CaY₂Ge₂ (P4/mbm) was studied in r2SCAN meta-GGA, where its absorption cross section per unit volume of a small sphere in water from 400 to 700 nm equals 14 μm²/μm³ and its absorption cross section per unit volume of a small sphere in water from 700 to 1350 nm equals 4.1 μm²/μm³.